Calculated properties

| Compound | Symmetry | Case | Method | Total magnetic moment per atom [μ_B/atom] |
|---|---|---|---|---|
| Co₂PtGa₃ | P4/mmm | in the Ru₂PtGa₃ lattice | WC | 0.2 |
| CaCu5-type LaNi₅ | - | +3.38% shear, axes [0001] and [11-20] | DFT-PBEsol | 0.2 |